DFT results

| Crystal | Symmetry | Case | Functional | Remark | Result | measured |
|---|---|---|---|---|---|---|
| breaking of the Si-O bond of SiF3-OH by acid hydrolysis with H3O⁺ as the aqueous etchant | - | 3 additional explicit H₂O, etchant at 1 mol L⁻¹, associative reaction path | ωB97M-V/C-PCM//B3LYP-D4 | this method missed its lab check; probably too high, as the hydronium must stay beside the bond | Gibbs energy of the reactant complex relative to the separated reactants (25 °C) 38.6 kJ/mol; Gibbs energy of the first transition state relative to the separated reactants (Si-O forms, 25 °C) 65.3 kJ/mol; Gibbs energy of the first intermediate relative to the separated reactants (adduct, 25 °C) 64.9 kJ/mol; Gibbs energy of the second transition state relative to the separated reactants (2 H transfers, 25 °C) 87.4 kJ/mol; Gibbs energy of the second intermediate relative to the separated reactants (adduct, 25 °C) 64.4 kJ/mol; Gibbs energy of the third transition state relative to the separated reactants (Si-O breaks, 25 °C) 66.3 kJ/mol | - |
| ZrO2 (polar orthorhombic, No. 29) doped with Gd and Ta on 12.5% and 12.5% of the cation sites respectively | - | σ = 0, Zr24Gd4Ta4O64 SQS (one configuration), monodomain, direction 1 = longest axis, direction 3 = +P defined from the fluorite structure | r2SCAN+rVV10 | not checked against measurements | elastic constant C11 324 GPa; elastic constant C22 366 GPa; elastic constant C33 340 GPa; elastic constant C23 118 GPa; elastic constant C13 94 GPa; elastic constant C12 129 GPa | - |
| Mo(C6H6)2-treated amorphous Al2O3 (7.2 OH/nm², Mo(C6H6) adsorbed, C6H6 released) | - | reaction Mo(C6H6)* + H2 → Mo(H2)* + C6H6 (with the co-reactant's H-H bond parted), 10 Pa gas pressure, 1.11 nm² cell | transition-state theory on HSE06-D3(BJ)//r2SCAN+rVV10 | not checked against measurements; an upper limit; its electronic state is in doubt; one patch of a glass that a learned potential made; the adsorbed product is no minimum; the precursor's own reaction is doubtful; the slab has a lower form | Arrhenius activation energy of desorption of the gaseous product (250 °C) 0.75 eV; log10 of the rate constant of desorption of the gaseous product in s⁻¹ (250 °C) 8.1 | - |
| amorphous In-Ga-Zn oxide (In:Ga:Zn = 2:1:2) | - | In atom (neighbours O at 2.02, 2.06, 2.07 and 2.21 Å; nearest metal Zn at 3.22 Å; 4.46 Å from the defect) at an O vacancy (charge +1; the missing O was bonded to 1 In and 3 Zn; nearest metals In at 2.2 Å, Zn at 2.2 Å, Zn at 2.3 Å, Zn at 2.5 Å and Zn at 3.7 Å) | r2SCAN meta-GGA | a learned potential made the glass; it may ionize in a larger cell; this form is never the stable one in HSE06 | net s spin on the atom (in its PAW sphere) 0.003 electrons; net p spin on the atom (in its PAW sphere) 0.001 electrons; net d spin on the atom (in its PAW sphere) 0.001 electrons | - |
| dissociative electron attachment to gas-phase GaFI yielding I⁻ and GaF | - | - | CCSD(T)//ωB97X-D3(BJ) | not checked against measurements | thermochemical threshold energy at 0 K -2.29 eV | - |
| h-BN | P63/mmc | vacancy of B next to interstitial H, at the measured lattice, charge -1, spin 1/2, about C2v symmetry, nucleus: N with 3 B at 1.43 to 1.47 Å, 2.45 Å from the atom with the most spin, mean of 2 alike | PBEsol on HSE06 geometries | - | isotropic ¹⁴N hyperfine coupling a 7.14 MHz; axial ¹⁴N hyperfine coupling b (A∥ = a + 2b) 1.45 MHz; quadrupole coupling eQVzz/h of ¹⁴N -0.05 MHz; net spin on the atom (in its Voronoi cell) 0.023 electrons | - |
| gas-phase dissociative ionization e⁻ + ScCl3(OMe2) → ScCl3⁺ + Me2O + 2 e⁻ | - | - | ωB97M-V//ωB97X-D3(BJ) | not checked against measurements | thermochemical threshold energy at 0 K 12.43 eV | - |
| TiN(111) covered by 2/3 ML O + 1/3 ML OH, both on the N sites that continue the bulk lattice | - | I atom (bonded to Hf; accepting an H bond from O; one of 4 alike) of intact adsorbed HfI4, θ = 1.08 nm⁻² | RPBE ΔSCF on r2SCAN+rVV10 geometries | its lab check passed, but had no case like this; an idealized termination | core-level I 3d5/2 binding energy (from the Fermi level, calibrated to one measured line) 619.43 eV | - |
| the reaction Al(CH3CH(CH3)O)(CH3)2* → Al(CH3)2* + CH3CH(CH3)O* on Al-terminated γ-TiAl(110) | - | - | harmonic transition-state theory on optB88-vdW//rev-vdW-DF2 | the same calculation in rev-vdW-DF2 missed its lab check on barriers | log10 of the forward rate constant in s⁻¹ (200 °C) 4.9; log10 of the forward rate constant in s⁻¹ (300 °C) 6.4; log10 of the forward rate constant in s⁻¹ (400 °C) 7.5; log10 of the backward rate constant in s⁻¹ (300 °C, per site at unit coverages) 9.1; log10 of the reaction probability per collision from the gas (300 °C) 0.0 | - |
| H interstitial in amorphous In-Ga-O (In:Ga = 1:5) | - | in charge state -1, bonded as H–O(Ga)2 with O–Ga distances 1.87, 2.14 Å, next O 2.04 Å from H | r2SCAN meta-GGA | a learned potential made the glass; this method's wavenumbers just missed their lab check | harmonic O-H stretch wavenumber 3656 cm-1; O-H bond length 0.971 Å; Bader charge of H 0.60 e | - |
| amorphous phase of In-Ga-Zn-O with 4:2:3 cation stoichiometry | - | O atom (bonded to 2 In and 1 Zn at 1.88 to 2.14 Å), sample 5, generated by quenching, no defect introduced | r2SCAN meta-GGA | such values missed their lab check; a learned potential made the glass | quadrupole coupling C_Q of ¹⁷O 4.89 MHz; field-gradient asymmetry η 0.51 | - |
| isolated neutral Nb–Ag diatomic system | - | lowest-lying state found, unrestricted orbitals | scalar-relativistic r2SCAN | - | net number of unpaired spins (1.4 Å apart) 4; net number of unpaired spins (1.5 Å apart) 4; net number of unpaired spins (1.6 Å apart) 4; net number of unpaired spins (1.8 Å apart) 4; net number of unpaired spins (2 Å apart) 4; net number of unpaired spins (2.2 Å apart) 4 | - |
| aqueous conversion of [Cd(HO2)2(H2O)4] (octahedral, singlet, ligand bound by 2 O, protonated at O ×2) to [Cd(HO2)2(H2O)3] (square pyramidal, singlet, ligand bound by 2 O, protonated at O ×2) | - | balanced by liquid water; ligand, in any protonation state: peroxide | ωB97M-V/SMD//B3LYP-D4 with no outer waters | not checked against measurements | standard Gibbs energy change at 25 °C -4.1 kJ/mol | - |
| HfO2(001) (monoclinic, clean surface) | - | ordered monolayer of the sulfonic acid C4H10O3S (R-SO3H → RSO3* + H*, R = butyl, H* on a surface anion), packing density 2.53 molecules/nm², 2 per supercell | BEEF-vdW on rev-vdW-DF2 geometries | not checked against measurements; includes a rearrangement of the surface | reaction energy per molecule (from the uncoated surface and the gas, negative if favourable) -2.66 eV | - |
| zinc-blende gallium(III) phosphide | F-43m, cubic | Ge dopant on a Ga site | HSE06 hybrid DFT | a lower state may be missing; a charge may not be stable; this method missed its lab check | transition level above valence band (+1/0) 1.99 eV; transition level below conduction band (+1/0) 0.27 eV; transition level above valence band (0/-1) 2.22 eV; transition level below conduction band (0/-1) 0.04 eV | GaP (F-43m): defect level below the conduction band = 0.204 eV (for Ge, donor), defect level below the conduction band = 201 meV (for Ge, donor, Ga site), defect level above the valence band = 0.265 eV (for Ge, acceptor), defect level above the valence band = 257 meV (for Ge, acceptor) |
| polar orthorhombic (Pca21) ZrO2 with Gd on 6.25% of the cation sites and compensating vacancies on 1.56% of the O sites | - | (111) film at +2% biaxial strain, one quasi-random Zr30Gd2O63 cell, uniform polarization reversal with oxygen crossing the cation planes, through Pbcm | GGA-PBEsol | not checked against measurements | switching barrier 156.1 meV per formula unit; energy of the reversed state relative to the start, with the dopants left in place -0.9 meV per formula unit; spontaneous polarization (half the charge switched along c) 71.4 μC/cm² | - |
| SiCl2(a) → SiCl(a) + Cl(a) on the Si-terminated (111) face of TiSi2, Strukturbericht C54 | - | - | harmonic transition-state theory on optB88-vdW//rev-vdW-DF2 | the same calculation in rev-vdW-DF2 missed its lab check on barriers; the saddle has no imaginary mode on a rigid slab; the surface itself rearranges | log10 of the forward rate constant in s⁻¹ (200 °C) 6.5; log10 of the forward rate constant in s⁻¹ (300 °C) 7.5; log10 of the forward rate constant in s⁻¹ (400 °C) 8.2; log10 of the backward rate constant in s⁻¹ (300 °C, per site at unit coverages) 9.7; log10 of the reaction probability per collision from the gas (300 °C) 0.0 | - |
| bare Ge(100), with buckled dimers (p(2×2)) | - | C atom (bonded to H and 2 C; one of 3 alike) of intact adsorbed pyridine, coverage 0.78 per nm² | PBEsol ΔSCF on r2SCAN+rVV10 geometries | not checked against measurements; less sure, as electrons probably drifted into a level that the hole pulls down | core-level C 1s binding-energy shift (relative to C bonded to H and 2 C in gaseous pyridine, 1.39 and 1.39 Å from its heavy neighbours) -0.51 eV | - |
| defect-free freestanding 1H-MoSe2 monolayer with one Ar atom on it | - | - | RPBE-D3(0) on r2SCAN+rVV10 geometries | r2SCAN+rVV10 missed its lab check on the few such cases measured; partly strain, at r2SCAN+rVV10's lattice constant | energy relative to the free gas (at the transition state for passing through) 11.21 eV; barrier to pass through the sheet from its physisorption well 11.31 eV | - |
| SiBr3CH3* → SiBr3* + CH3* on Si-terminated TaSi2(10-12) | - | - | harmonic transition-state theory on rev-vdW-DF2 | this method missed its lab check on barriers; only an estimate, as no saddle converged; further bonds break past the saddle | log10 of the forward rate constant in s⁻¹ (200 °C) -1.2; log10 of the forward rate constant in s⁻¹ (300 °C) 1.4; log10 of the forward rate constant in s⁻¹ (400 °C) 3.1; log10 of the backward rate constant in s⁻¹ (300 °C, per site at unit coverages) -4.4; log10 of the reaction probability per collision from the gas (300 °C) -11.4 | - |
| α-cristobalite SiO2(101) terminated by 4.9 non-geminal single silanol groups per nm² | - | reaction O-Mo(NtBu)2(NMe2)* + O → O-Mo(NtBu)2(NMeCH2)* + OH (hydrogen abstraction by a radical; following O-H* + Mo(NtBu)2(NMe2)2 → O-Mo(NtBu)2(NMe2)* + HNMe2; the grafted Mo is bonded to one O of the surface), 1.63 nm² simulation cell | HSE06-D3(BJ)//r2SCAN+rVV10 | not checked against measurements | reaction energy (from the separated reactants to the separated products) -0.55 eV; reaction energy (from the separated reactants to the separated products, at the best site found) -0.77 eV | - |
| w-AlN with 18.8% Zr and 6.25% compensating vacancies on the cation sublattice | - | relaxed lattice parameters and positions (zero stress), one Al36Zr9N48 SQS, no configurational averaging | r2SCAN+rVV10 | - | longitudinal sound speed along c at open circuit 8.62 km/s | - |
| bare Mo(110) as against amorphous SiO2 with 4.1 × 10¹⁴ OH/cm² | - | initial uptake of WF6 with no inhibitor, precursor pressure of 10 Pa | transition-state theory on optB88-vdW//r2SCAN+rVV10 (no better than guessing on published processes) | r2SCAN+rVV10 missed its lab check on sticking probabilities; first steps on ideal surfaces, not a film's selectivity; one patch of a glass that a learned potential made; the slab has a lower form; this approach missed its lab check on selectivity; uptake on Mo(110) may be too high | log10 of the uptake rate on Mo(110) over that on SiO2 (250 °C) 6.3; log10 of the uptake rate on Mo(110) over that on SiO2 (400 °C) 6.0; log10 of the uptake rate on Mo(110) over that on SiO2 (550 °C) 4.9 | - |
| polar orthorhombic (Pca21) Hf0.5Zr0.5O2 with Fe on 18.8% of the cation sites and compensating vacancies on 4.69% of the O sites | - | stress-free, one quasi-random Hf13Zr13Fe6O61 cell, uniform polarization reversal with oxygen crossing the cation planes, through Pbcm | GGA-PBEsol | the same calculation in r2SCAN+rVV10 missed its lab check; an electronic state is unsure; real films switch at far lower fields | intrinsic coercive field from the path's steepest slope (forward) 12.7 MV/cm; intrinsic coercive field from the path's steepest slope (backward) 11.3 MV/cm | - |